{"compound": "SrThCl₆", "space_group": "No. 148", "method": "HSE06", "ΔEf [eV/atom]": -2.46}
{"compound": "Cd2SnGeBr8", "space_group": "P-1", "method": "rVV10", "ΔEf [eV/atom]": -1.04}